compound & symmetry & case & method & remark & energy of formation [eV] \\
\hline
tetragonal Ta8W & I4/mmm, tetragonal & neutral missing Ta atom (v_Ta) (8-fold site), 27-atom supercell, W-rich conditions & optPBE-vdW & doubtful: it includes the strain energy of another functional's geometry & 2.79 \\